Simulation summary

According to r²SCAN+rVV10, a Si atom (bonded to H and N, and to 3 Ru of the surface) of intact adsorbed SiH3(NMe2) on Ru(0001) with one fcc-bound H atom per top-layer Ru atom (areal coverage of 0.99 per square nanometer) has a Si-H bond distance of 1.49 Å, a Si-N bond distance of 1.76 Å, a shortest adsorbate–surface Si–Ru distance of 2.37 Å, a longest Si–Ru(surf) bond length of 2.86 Å and a perpendicular height above the outermost heavy atom of the adsorbate-free substrate of 2.2 Å.